{"compound": "half-Heusler TaIrGe", "system": "+2.4% biaxial strain in the (110) plane", "method": "r2SCAN meta-GGA", "ρ_calc [g/cm3]": 13.45, "⟨dNN⟩ [Å]": 2.594, "shortest Ta–neighbor distance in the first coordination shell [Å]": 2.593, "maximum first-shell bond length around tantalum [Å]": 2.638, "lattice strain Δd/d0 of the (110) planes [%]": -2.179}
{"compound": "HfSi₅C₆", "space_group": "R3, rhombohedral", "system": "-3% biaxial strain in the (0001) plane", "method": "GFN1-xTB (tight binding)", "mean atomic volume [A^3/atom]": 11.5}
{"compound": "CaPdAu4", "space_group": "F-43m", "method": "DFT (PBEsol)", "mean atomic volume [A^3/atom]": 18.8}
{"compound": "ScGaN₂", "space_group": "P4/nmm, tetragonal", "method": "DFT-LDA", "remark": "doubtful: it includes the strain energy of another functional's geometry", "formation energy per atom [eV per atom]": -1.31}
{"compound": "SiC", "space_group": "I2₁2₁2₁, orthorhombic", "system": "-1% biaxial strain in the (001) plane", "method": "DFT (PBEsol)", "frequency of the lowest Γ-point optical mode (negative values denote imaginary frequencies) [cm⁻¹]": 223.3}
{"compound": "GeSi₂", "space_group": "I4̄m2, tetragonal", "system": "+2.4% uniaxial strain along [001]", "method": "r2SCAN meta-GGA", "strain energy Es [meV/atom]": 4.647, "σ (uniaxial, tension positive) [GPa]": 3.091}
{"compound": "Al₃AsSb₂", "space_group": "P3m1, trigonal", "method": "MS-PBEl", "formation energy per atom [eV per atom]": -0.28}
{"compound": "Na₂BaSrSb₂", "space_group": "P4̄m2, tetragonal", "method": "SCAN", "formation energy per atom [eV per atom]": -0.90}